Computed values

| Compound | Space group | Case | Method | Remark | Result |
|---|---|---|---|---|---|
| trisilylamine adsorbed on bare amorphous InGaZnO4 | - | coverage 0.86 per nm², reacted: split into Si3NH8 (on O and Zn) and H (on Ga), 1 Si-H bond opened | RPBE-D3//r2SCAN+rVV10 | not checked against measurements; one small patch, and a learned potential made the glass; other products may be lower | reactive chemisorption energy, gas-phase reference (negative = exothermic) -2.60 eV |
| wurtzite aluminium nitride | #186 | Pt_Al, neutral defect with 3 unpaired electrons | PBEsol | - | Pt–N interatomic distance (4 closest N neighbours) 2.09 Å; radial force constant kr between Pt and each of its 4 nearest N neighbours 6.9 eV/Å² |